Simulation summary

Compound; Case; Method; Remark; Chemical shift of the O K absorption edge onset vs. the same atom with the defect absent [eV]; Shift in the center of gravity of the O K-edge absorption relative to the same atom without the defect [eV]
amorphous InGaZnO4 of low density (4.75 g/cm³); "O atom (neighbours Ga at 1.88 Å (which has 4 O), Ga at 1.95 Å (4 O), Ga at 2.02 Å (4 O); 1.68 Å from the defect) at an O vacancy (charge +2; the missing O was bonded to 1 In and 2 Ga; nearest metals Ga at 1.9 Å, Ga at 2.0 Å, In at 2.4 Å, Ga at 3.3 Å and Ga at 3.5 Å)"; LAK with a full core hole on r2SCAN geometries; "such values missed their lab check; a learned potential made the glass"; 0.14; -0.17